[r²SCAN] rhombohedral Sc4Rh2PdAg (space group No. 166): nearest neighbours (Sc–Pd) = 2.80 Å, nearest neighbours (Sc–Rh) = 2.80 Å, nearest neighbours (Sc–Ag) = 2.86 Å